crystal & symmetry & case & functional & elastic stiffness constant C44 [GPa] \\
\hline
Ga3PSb2 & I-4m2 & on the lattice of Ga3AsSb2 & MACE-MPA-0 (machine-learned potential) & 39.96 \\